DFT results

With GGA-PBEsol, we obtain for Ag3 Hf3 Hg2 Mg1 Ti3 [Cmm2] an electronic DOS in a window of about ±0.4 eV centered on the Fermi energy of 0.639 states/eV per atom.
With PBEsol+U, we obtain for Cl6 Ti1 Zn1 [Fm-3m] (remark: doubtful) a conduction-band effective mass of 1.64 mₑ.
Calculations on Li1 Rb1 Se1 [P4/nmm] with GW (G0W0@LDA) yield a computed minimum vertical band gap of 3.782 eV.
Calculations on Ca1 Pb2 Sr1 Te4 [Imma] (Imma order with 46% unlike pairs) with PET-OMat-S (machine-learned potential) yield an energy relative to the P2/m ordering of -0.013 meV/atom.
With PBEsol+DMFT, we obtain for Co2 Ge1 Mo1 Si2 Ti3 [Ima2] a highest long-lived on-site d-electron moment in the paramagnetic (PM) phase of 0.198 μB, a max. d-shell μ_inst of 1.710 μB and a mass enhancement m*/m of 1.296.
Calculations on Co2AlIn [P-3m1] with DFT-LDA yield an electronic DOS in a window of about ±0.4 eV centered on the Fermi energy of 0.676 states/eV per atom, an electron spin polarization in an energy window around EF of 0.94 % and a largest on-site spin moment of 0.321 μB.
With v2-sregTM, we obtain for B2 NiMn [Pm-3m] a magnetic moment of 2.23 μ_B/atom.
With GGA-PBEsol, we obtain for Ca1 O6 Pb2 Ru1 [R-3] an electronic DOS in a window of about ±0.2 eV centered on the Fermi energy of 0.377 states/eV per atom, an electron spin polarization in an energy window around EF of 23.15 % and a largest on-site spin moment of 0.833 μB.
With GGA-PBEsol, we obtain for Cd1 Hg4 Se2 Te4 Zn1 [C2] (remark: doubtful: it relaxed to a cell whose proportions differ from the given one's by over 8%) an enthalpy of formation of -0.19 eV per atom.
With HSE06 hybrid DFT, we obtain for Hg1 In2 Te2 [P21/m] a computed VBM–CBM gap of 0.00 eV.
Calculations on Cu3 Ga5 Ru1 [I-4m2] with r2SCAN meta-GGA yield a V/N of 15.5 A^3/atom.
With PET-OMat-S (machine-learned potential), we obtain for Co1 Fe3 Ni1 Pd1 [P4mm] (remark: without LO-TO splitting) an ω_max(Γ) of 249 cm^-1.